Formula; Symmetry; System; Functional; Remark; Result
Mn2InSn; #123; -; HSE06 hybrid DFT; not the ground state; "electronic DOS in a window of about ±0.2 eV centered on the Fermi energy 0.375 states/eV per atom; spin polarisation near the Fermi level -15.69 %; largest local magnetic moment (spin contribution) 4.546 μ_B"
FePt2Ni; #123; uniaxial strain ε = -0.75% along [001]; OFR2; -; cell volume per atom 13.2 Å^3/atom